compound  space group  system  functional  n_BSE(589 nm)  expt.
SrHfO₃ (strontium hafnium oxide)  Cmcm  +1.5% isotropic strain within the (010) plane  HSE06+BSE  2.109  -
MgZnO₂ (magnesium zinc oxide)  Pmmn  +1.5% equibiaxial strain in (100), other strain components zero  HSE06+BSE  1.994  -
HfSnO₄ (hafnium tin oxide)  Cmmm  -1.5% isotropic strain within the (100) plane  HSE06+BSE  2.066  -
wurtzite-stannite MgCu₂SiS₄  -  -3.6% isotropic strain within the (010) plane  HSE06+BSE  2.653  -
Ba₂MgO₂Cl₂  C2/m  -  HSE06+BSE  1.988  -
LaBiO₃ (lanthanum bismuth oxide)  R-3  -  HSE06+BSE  2.308  -
Ga₂Ge₂O₇  C2/m  -  HSE06+BSE  1.971  -
TlCdFBr₂  P2₁/m  -  HSE06+BSE  2.263  -
Rb₂In₂SiGe₃O₁₂  P1  -  HSE06+BSE  1.891  -
SrHOI  P63mc  -  HSE06+BSE  2.007  -
cotunnite HfO2  Pnma  -3% uniaxial strain along [010]  HSE06+BSE  2.349  unstrained HfO2 (phase not stated): refractive index 1.95 (infrared)
cubic BaZrO3  Pm-3m  +2% uniaxial strain along [001], other dimensions held  G0W0+BSE  2.241  -
SrCa₂O₃ (strontium calcium oxide)  P-3m1  external pressure of 4 GPa  HSE06+BSE  2.028  -
CsRbGa₂O₄ (cesium rubidium gallium oxide)  I-4  -  HSE06+BSE  1.869  -
hexagonal GaS  -  -  G0W0+BSE  2.674  refractive index 2.715 (at 633 nm)
CaPbHf₂O₆ (calcium lead hafnium oxide)  Imm2  +1% isotropic strain within the (100) plane  HSE06+BSE  2.406  -